Task: estimate the HSE06 result for Ti on Hf's site next to Zr on Hf's site in monoclinic HfO2 in P21/c (charge +1, spin 1/2, about C1 symmetry, nucleus: O with 3 Hf at 2.15 to 2.24 Å and 1 Ti at 2.24 Å, 2.83 Å from the atom with the most spin).
Answer: ¹⁷O principal hyperfine coupling constant (smallest in magnitude) -0.07 MHz, ¹⁷O HFC principal value Aii (second largest in magnitude) -0.12 MHz, largest-magnitude principal value of the ¹⁷O hyperfine tensor -10.2 MHz and core correction A1c to the ¹⁷O Fermi-contact hyperfine coupling 2.58 MHz